At the rev-vdW-DF2 level, SiBrI* on Si-terminated C54-TiSi2(111) (remark: some starts fell apart, so it may be short-lived) shows a nearest surface Ti distance from adsorbate Si of 2.48 Å, a shortest Si(adsorbate)–Si(surface) bond length of 2.54 Å, a Br-Si bond length of the adsorbed species of 2.28 Å and a Si-I bond length of the adsorbed species of 2.53 Å.